Computed values

With r2SCAN meta-GGA, we obtain for ScHf4Ir3Pt2Sn2Bi2Te [Cm] a calculated density of 12.87 g/cm3, a decomposition energy (negative if stable) of 41 meV/atom and a cohesive energy E$_{c}$ of 5.96 eV per atom.

Calculations on monoclinic NiP$_{2}$ [No. 15] with r2SCAN meta-GGA yield a calculated density of 4.55 g/cm3, a decomposition energy (negative if stable) of 20 meV/atom and a cohesive energy E$_{c}$ of 4.22 eV per atom. Measurements on it find a density of 4.62 g/cm³.

With r2SCAN meta-GGA, we obtain for MgInAlS$_{4}$ [No. 82] a calculated density of 2.96 g/cm3, a decomposition energy (negative if stable) of 27 meV/atom and a cohesive energy E$_{c}$ of 3.98 eV per atom.

With r2SCAN meta-GGA, we obtain for rhombohedral K4RuF6 [R-3c] a calculated density of 3.39 g/cm3, a decomposition energy (negative if stable) of 98 meV/atom and a cohesive energy E$_{c}$ of 3.92 eV per atom.

Calculations on Ba2In3GaP4 [P3m1] with r2SCAN+rVV10 yield a calculated density of 5.05 g/cm3, a decomposition energy (negative if stable) of 36 meV/atom and a cohesive energy E$_{c}$ of 3.71 eV per atom.

With r2SCAN+rVV10, we obtain for In4Bi3Sb [P4mm] a calculated density of 8.32 g/cm3, a decomposition energy (negative if stable) of 55 meV/atom, a cohesive energy E$_{c}$ of 2.65 eV per atom and a density of states at the Fermi level of 0.254 per eV per atom.

With r2SCAN meta-GGA, we obtain for Cu$_{5}$ZnGe$_{6}$O$_{18}$ [No. 10] a calculated density of 5.03 g/cm3, a decomposition energy (negative if stable) of 43 meV/atom and a cohesive energy E$_{c}$ of 4.60 eV per atom.

Calculations on CaAl$_{3}$NOF$_{12}$ [No. 160] with r2SCAN+rVV10 yield a calculated density of 2.38 g/cm3, a decomposition energy (negative if stable) of 40 meV/atom and a cohesive energy E$_{c}$ of 5.13 eV per atom.

Calculations on HfTiAlB$_{6}$ [No. 187] with r2SCAN+rVV10 yield a calculated density of 6.58 g/cm3, a decomposition energy (negative if stable) of 67 meV/atom, a cohesive energy E$_{c}$ of 6.60 eV per atom and a density of states at the Fermi level of 0.17 per eV per atom.

With r2SCAN meta-GGA, we obtain for W$_{4}$NiP$_{5}$ [No. 194] a calculated density of 11.22 g/cm3, a decomposition energy (negative if stable) of 2 meV/atom, a cohesive energy E$_{c}$ of 5.80 eV per atom and a density of states at the Fermi level of 0.31 per eV per atom.

Calculations on matlockite-type BiOI with r2SCAN meta-GGA yield a calculated density of 7.58 g/cm3, a decomposition energy (negative if stable) of -26 meV/atom and a cohesive energy E$_{c}$ of 3.17 eV per atom. Experimentally, it has a density of 7.92 g/cm³.

With r2SCAN meta-GGA, we obtain for MgInS$_{2}$ [No. 227] a calculated density of 4.19 g/cm3, a decomposition energy (negative if stable) of 184 meV/atom, a cohesive energy E$_{c}$ of 3.51 eV per atom and a density of states at the Fermi level of 0.35 per eV per atom.

Calculations on ordered Cd$_{0.5}$Zn$_{0.5}$Sb$_{2}$ [No. 22] with r2SCAN+rVV10 yield a calculated density of 6.28 g/cm3, a decomposition energy (negative if stable) of 45 meV/atom and a cohesive energy E$_{c}$ of 2.36 eV per atom.

Calculations on LiScAu$_{6}$ [No. 225] with r2SCAN meta-GGA yield a calculated density of 14.77 g/cm3, a decomposition energy (negative if stable) of 98 meV/atom, a cohesive energy E$_{c}$ of 3.67 eV per atom and a density of states at the Fermi level of 0.38 per eV per atom.

Calculations on ScPTe [P4/nmm] with r2SCAN+D4 yield a calculated density of 5.02 g/cm3 and a density of states at the Fermi level of 0.51 per eV per atom.

Calculations on K$_{2}$AuGa [No. 160] with r2SCAN+rVV10 yield a calculated density of 3.72 g/cm3, a decomposition energy (negative if stable) of 48 meV/atom, a cohesive energy E$_{c}$ of 2.37 eV per atom and a density of states at the Fermi level of 0.60 per eV per atom.